Calculated properties

Formula; Space group; System; Functional; Mean screening shift of Ti 2p3/2 [eV]
TiRuH3; No. 63; element: Ti; r2SCAN; -0.19